DFT results

DFT (r2SCAN) run on GeSiO₄ in P2₁ finished: shortest nearest-neighbor distance = 1.611 Å
MACE-MPA-0 (machine-learned potential) run on InGa2Al3As2P4 in P1, neutral Al vacancy (site 3 of 3), 36-atom cell, from the pure elements finished: defect formation energy = 3.05 eV
DFT (PBEsol) run on Li₄Cd₂SiGeO₈ in Pm finished: D_calc = 4.423 g/cm³, ⟨dNN⟩ = 1.824 Å, a = 5.101 Å, lattice constant b = 6.534 Å, c-axis lattice parameter = 5.421 Å, β (conventional cell) = 90.17 degrees
DFT (r2SCAN) run on rock salt PbTe (110) surface in Fm3̄m, 18.6 Å film finished: EA = 3.90 eV [observed: PbTe (cubic, Fm-3m): electron affinity = 4.6 eV (298 K)]